{"formula": "Y4CoGe8", "sg": "Cm", "xc": "r2SCAN", "compression modulus [GPa]": 83}